Compound	System	Functional	Remark	log10 of the uptake selectivity for Mo(110) over SiO2 (ratio of rates) at 150 °C	log10 of the uptake selectivity for Mo(110) over SiO2 (ratio of rates) at 250 °C
clean Mo(110) compared with amorphous SiO2 with an OH density of 4.1 nm⁻²	initial uptake of diethylzinc after the inhibitor (dimethylamino)trimethylsilane (100 Pa; a layer with a one-molecule gap in each cell wherever it stays), precursor pressure at the surface 10 Pa	transition-state theory on r2SCAN+rVV10 (no better than guessing on published processes)	this method missed its lab check on sticking probabilities; first steps on ideal surfaces, not a film's selectivity; one patch of a glass that a learned potential made; the slab has a lower form; this approach missed its lab check on selectivity; uptake on Mo(110) may be too high; uptake on SiO2 may be too high	6.7	6.4